Calculated properties

formula  space group  system  theory  result
defect chalcopyrite zinc aluminum telluride  -  -  DFT-r2SCAN  lattice thermal conductivity κa at room temperature from r2SCAN BTE calculations 6.00 W/m-K; lattice thermal cond. κ_latt ∥ b (T = 300 K, r2SCAN, Boltzmann eq.) 6.00 W/m-K; κph ∥ c (300 K, BTE, r2SCAN) 6.56 W/m-K; phonon MFP at 50% of cumulative κL at room temperature from the Boltzmann transport equation with r2SCAN 99.7 nm; isotropic average of the lattice thermal conductivity tensor at room temperature without isotopic disorder (phonon Boltzmann equation, r2SCAN meta-GGA) 6.39 W/m-K; four-phonon scattering fraction for heat-carrying modes at room temperature from the Boltzmann transport equation with r2SCAN 8.1 %
Sr3Ga8 (013) surface  Immm, No. 71  -  DFT-r2SCAN  workfunction 2.99 eV
Y4Te7  C2/m  -  DFT-HSE06  calculated bandgap energy 1.06 eV
MnFe4  Fmmm  (102) surface  DFT-r2SCAN  surface energy per unit area 2.24 J/m^2
B2 quicklime (221) surface  -  -  r2SCAN+rVV10  ionization potential 4.07 eV
Cu2CdSnTe3S  Cm, No. 8  -  r2SCAN+rVV10  total magnetic moment per atom 0.00 μB/atom
PdAuO2  C2/m, No. 12  -  DFT-r2SCAN  bulk modulus B 142 GPa
BaMg2Si2  I4/mmm, No. 139  -  DFT-r2SCAN  phonon contribution to the resistivity at room temperature along the best-conducting axis 59.05 μΩ-cm